DFT results

TaNiAs (Pnma), r2SCAN structure, axes b < a < c by r2SCAN meta-GGA → product ρλ of resistivity and mean free path (constant mean free path, along a) 45.0 ×10⁻¹⁶ Ω m², product ρλ of resistivity and mean free path (constant mean free path, along b) 50.9 ×10⁻¹⁶ Ω m², product ρλ of resistivity and mean free path (constant mean free path, along c) 51.5 ×10⁻¹⁶ Ω m², product ρλ of resistivity and mean free path (constant mean free path, from the conductivity's mean over directions) 49.0 ×10⁻¹⁶ Ω m²
addition reaction WOCl4 + HI → W(OH)Cl4I in the gas phase by ωB97M-V//ωB97X-D3(BJ) (remark: not checked against measurements) → activation enthalpy at 298 K (from separated reactants, singlet path) 107.3 kJ/mol
2H-molybdenum disulfide, H–P complex (H_i–P_S), 2H polytype, at the measured lattice, charge 0, C3v symmetry, atom: the defect's P, with 1 H and 3 Mo as neighbours by r2SCAN meta-GGA → on-site force constant (stiffest axis, with all other atoms held) 38.4 eV/Å², on-site force constant (middle axis, with all other atoms held) 15.3 eV/Å², on-site force constant (softest axis, with all other atoms held) 15.1 eV/Å²
nickel monosilicide (Pnma), Mg diffusion via vacancies, substitutional on the Si site, paired with a Si vacancy, b < a < c setting by RPBE on r2SCAN geometries (remark: not checked against measurements; an upper bound; activation energies built on it missed their lab check) → migration barrier (along [010]) 1.33 eV, upper bound on the migration barrier (in all three dimensions) 1.59 eV, top of the highest hop in which the guest moves (above the lowest guest-vacancy pair) 0.26 eV
am-InGaZnO4, O atom (bonded to 1 Ga and 2 Zn; 2.90 Å from the defect) at an O vacancy holding one H (charge +1; as H on metal; the missing O was bonded to 1 In and 3 Zn; nearest metals Zn at 1.8 Å, Zn at 2.0 Å, In at 2.2 Å, Zn at 2.6 Å and Ga at 3.3 Å) by LAK on r2SCAN geometries (remark: such values missed their lab check; a learned potential made the glass) → quadrupole coupling C_Q of ¹⁷O 5.26 MHz
gas-phase reaction Ge(SiH3)Cl3 → Ge(SiH3)Cl2 + Cl by CCSD(T)//PBE0-D3(BJ) → bond dissociation enthalpy at 298 K 376.7 kJ/mol
aqueous conversion of [TaF(OH)5]⁻ (octahedral, singlet) to [TaOF(OH)3(H2O)]⁻ (octahedral, singlet), reaction balanced with liquid water by ωB97M-V/SMD//B3LYP-D4 with no outer waters (remark: not checked against measurements) → standard Gibbs energy change at 25 °C 2.7 kJ/mol
amorphous Si3N4 surface with 4.3 NH2 nm⁻² and 4.3 NH nm⁻², reaction APTES → SiC9H23NO3* (in which the surface's N-Si bond parts; APTES = (3-aminopropyl)triethoxysilane), cell footprint 1.16 nm², gas pressure set to 10 Pa by transition-state theory on rev-vdW-DF2//r2SCAN+rVV10 (remark: this method missed its lab check on sticking probabilities; crowded by its periodic images; its edge-sharing tetrahedra may be unusually reactive; one patch of a glass that a learned potential made; other bonds change too; the product can fall back, so it assumes a further step that takes 1 s; the slab has a lower form; with estimated vibrations) → log10 of the net rate per site in s⁻¹, ignoring competing reactions (150 °C) -6.1, log10 of the net rate per site in s⁻¹, ignoring competing reactions (250 °C) -5.4, log10 of the net rate per site in s⁻¹, ignoring competing reactions (350 °C) -4.9, log10 of the net rate per site in s⁻¹, ignoring competing reactions (450 °C) -5.8
diamond cubic silicon, H–Pt complex (H_i–Pt_Si), Cs-symmetric defect, net charge 0 by HSE06 at r2SCAN's lattice → bond length H-Pt (at the defect, 64-site cell, one k-point) 1.614 Å
aqueous [Co(NH3)2(H2O)4]²⁺, octahedral, quartet by B3LYP-D4/C-PCM with no outer waters → bond length from Co to ammonia 2.133 Å, shortest bond length from Co to water 2.155 Å, longest bond length from Co to water 2.167 Å
the gas-phase dissociative ionization e⁻ + AlF(NH2)2 → AlF(NH2)⁺ + NH2 + 2 e⁻ by PBE0-D3(BJ)//ωB97X-D3(BJ) (remark: not checked against measurements) → thermochemical threshold energy at 0 K 12.09 eV
zinc-blende indium phosphide (F-43m), In vacancy, defect charge -3, conc. 1E20 cm-3, temp. 300 K, relaxation-time approx., w/o free-carrier scattering by r2SCAN + T-matrix and Boltzmann transport (remark: this method missed its lab check on dopants that give free carriers; the defect's scattering is probably a little low; the change in the bonds probably reaches beyond the atoms calculated; a lower structure may have been missed; this charge state may not be the stable one) → phonon frequency (below which 50% of the heat is carried) 0.76 THz, phonon mean free path (below which 50% of the heat is carried) 660 nm
single interstitial La atom in a-Ga2O3, lowest-energy site per supercell, averaged over supercells by PBEsol on r2SCAN geometries (remark: not checked against measurements; a learned potential made the glass; a charge between them is left out, as it didn't stay on the guest) → transition level above valence band (+3/+1) 1.78 eV
Al-terminated Al3Ti(110) slab carrying adsorbed Al(N(CH3)2)Cl2 by rev-vdW-DF2 (remark: this method missed its lab check) → adsorption energy (negative if bound) -2.48 eV, formation energy (against Al(s), CH4(g), NH3(g), HCl(g) and H2(g)) -3.02 eV
gas-phase dissociation CuCp(thf)⁻ (in loosely held pieces) → CuCp⁻ + THF, thf: tetrahydrofuran by ωB97M-V//ωB97X-D3(BJ) (remark: not checked against measurements; a structure keeps a stray imaginary mode; the ion is at best metastable; a dipole-bound anion wouldn't show in this basis) → dissociation energy at 0 K 0.26 eV
free-standing (100) slab of tetragonal (P42/nmc) HfO2 with 8 cation layers, orientation given for a 3.6 × 3.6 × 5.2 Å bulk cell, 1×2 slab cell, adsorbate-free by one-shot HSE06 on r2SCAN+rVV10 orbitals and geometries (remark: not checked against measurements; it may have no barrier to the lower form; only metastable; the k-mesh can miss a band edge) → electron affinity (from the bulk band edge, face with the higher vacuum level) 1.63 eV, electron affinity (from the bulk band edge, face with the lower vacuum level) 1.16 eV
amorphous In-Ga-Zn oxide (In:Ga:Zn = 5:1:3), O atom (bonded to 1 In, 1 Ga and 2 Zn at 1.87 to 2.31 Å), defect-free, quenched sample 4 by HSE06 on r2SCAN geometries (remark: such values missed their lab check; a learned potential made the glass) → quadrupole coupling C_Q of ¹⁷O 3.88 MHz
POCl3 on unpassivated, bare Cu(111), molecularly adsorbed at 1.14 per nm² by r2SCAN+rVV10 (remark: this method missed its lab check; at best metastable, as a reacted form is lower in r2SCAN+rVV10) → adsorption energy (negative if bound) -0.59 eV
LaSi2 (I41/amd), La-Si divacancy by r2SCAN meta-GGA (remark: not checked against measurements; a lower path may exist) → migration volume (in the basal plane) 7.0 Å³, Vineyard attempt frequency (in the basal plane) 5.0 THz, magnitude of the saddle's imaginary frequency (in the basal plane) 1.4 THz
4H-silicon carbide (P63mc), substitutional Pd impurity at the Si site (PdSi), Wyckoff 2b site, 4-fold coordinated by C, mean neighbour distance 1.89 Å by r2SCAN with HSE06 band edges (remark: such peaks were too low in GaN) → emission peak if radiative (hole capture at charge -1) 1.45 eV
Sn_Nb in Nb(110) (site depth 2.2 Å) by rev-vdW-DF2 (remark: this method missed its lab check on pure metals) → substitution energy (Sn taken from solid α-Sn, Nb returned to solid Nb) -0.19 eV, segregation energy (from the like site 4.6 Å deep, negative if this site is favored) 0.49 eV
the aqueous cleavage of the Si-Si bond of Si(SiH3)2(OH)-SiH3 (a cluster model of silicon) by HO2⁻ (keeping its O-O bond), 3 further explicit waters, etchant at 1 mol/L, associative path by ωB97M-V/SMD//B3LYP-D4 (remark: this method missed its lab check) → Gibbs energy of the reactant complex relative to the separated reactants (25 °C) -14.7 kJ/mol, Gibbs energy of the first transition state relative to the separated reactants (Si-O forms, 25 °C) 17.1 kJ/mol, Gibbs energy of the first intermediate relative to the separated reactants (adduct, 25 °C) 1.0 kJ/mol, Gibbs energy of the second transition state relative to the separated reactants (Si-Si breaks, 25 °C) 30.6 kJ/mol, Gibbs energy of the second intermediate relative to the separated reactants (with the bond broken and a new group on the center, 25 °C) 16.8 kJ/mol, Gibbs energy of the third transition state relative to the separated reactants (H transfer, 25 °C) 18.4 kJ/mol
the gas-phase dissociative electron attachment e⁻ + cyclohexene → C6H9⁻ (SMILES [CH]1C=CCCC1) + H by B2GP-PLYP-D3(BJ)//ωB97X-D3(BJ) (remark: not checked against measurements) → thermochemical threshold energy at 0 K 3.28 eV
iridium (Fm-3m), freestanding 1.16-nm-thick (100)-oriented thin film, slab of 6 atomic layers, ordered Cl adlayer (6.7 atoms/nm²) on the top surface by r2SCAN meta-GGA (remark: this method missed its lab check on elements' work functions) → work function (mean of the top and bottom faces) 5.57 eV
Zn and Zr co-doped wurtzite AlN (25% and 25% of cation sites, respectively), zero stress, one Al24Zn12Zr12N48 special quasirandom structure (SQS), single-domain by DFT-LDA (remark: not checked against measurements) → piezoelectric constant e33 2.92 C/m², piezoelectric constant e31 -0.66 C/m², piezoelectric constant e15 -0.33 C/m², piezoelectric constant e31,f of a clamped film -2.53 C/m²
isolated neutral P–In atom pair, lowest electronic state found, head-on collision, vs. center-of-mass energy by scalar-relativistic Hartree-Fock (remark: not checked against measurements) → distance of closest approach (at 1000 eV) 0.557 Å, distance of closest approach (at 3000 eV) 0.3775 Å
vacant O site near the interface of the Hf0.5Zr0.5O2/SiO2 stack on the (001) face of Si, 0.1 Å into the amorphous SiO2 from interface 2, the first interface of SiO2 with Hf0.5Zr0.5O2, total charge +1, reaction: H in the O vacancy → the vacancy + H on a nearby anion by r2SCAN + harmonic transition-state theory (remark: one path at one site in one model; only H's modes are counted; no tunnelling; not checked against measurements) → kinetic isotope effect on the forward rate, hydrogen over deuterium (at 125 °C) 2.1, kinetic isotope effect on the forward rate, hydrogen over deuterium (at 400 °C) 1.7
the reaction AlH3(N(CH3)3)* → AlH3* + N(CH3)3* on Co(0001) by r2SCAN+rVV10//rev-vdW-DF2 (remark: this method puts whole depositions too far uphill) → reaction energy (each species adsorbed separately) 0.85 eV
bare TiN(100), reaction Ru(tmm)(CO)3 → Ru(tmm)(CO)2* + CO* (Ru(tmm)(CO)3 = tricarbonyl(trimethylenemethane)ruthenium) at a full inhibitor layer of benzenethiol (bound by PhSH → C6H5S* + ½ H2; 2.8 per nm²), less one molecule per cell,, 1.78 nm² cell by optB88-vdW//r2SCAN+rVV10 (remark: not checked against measurements; a spectator ligand has slipped on or left its metal; an unconfirmed saddle; its electronic state is in doubt) → activation barrier (from the adsorbed state) 1.42 eV
B-substituted AlN (layered hexagonal, no buckling allowed, 16.7 cation% B in total, packed plane by plane into adjoining basal planes), unstrained Al40B8N48 supercell by r2SCAN+rVV10 (remark: the same calculation in HSE06 missed its lab check) → calculated band gap (counting any defect levels) 3.09 eV
a-Ga-Zn-O (cation ratio Ga:Zn = 1:1), O atom (bonded to 1 Ga and 2 Zn; to 2 Ga and 2 Zn without the defect; 2.00 Å from the defect) at interstitial H (charge +1; as a hydroxyl; nearest metals Zn at 2.4 Å, Zn at 2.4 Å, Zn at 2.5 Å, Ga at 2.6 Å and Ga at 2.7 Å) by LAK on r2SCAN geometries (remark: such values missed their lab check; a learned potential made the glass; includes a lasting rearrangement of the glass; the sign means little, as η is near 1) → quadrupole coupling C_Q of ¹⁷O -2.74 MHz
HF2⁻-induced Si–N scission of Si(NHSiH3)(OSiH3)(OH)-NHSiH3 (SiON cluster model) in water, associative pathway, 3 additional explicit waters, etchant concentration 1 mol/L by LC-ωPBE-D3(BJ)/SMD//B3LYP-D4 (remark: this method missed its lab check; ωB97M-V's Si-N barriers are far below those from measured etch rates) → Gibbs energy barrier at 25 °C (largest rise from the reactants or any minimum reached first) 51.0 kJ/mol, log10 of the Eyring rate per bond in s⁻¹ (25 °C, 1 mol/L of etchant) 3.9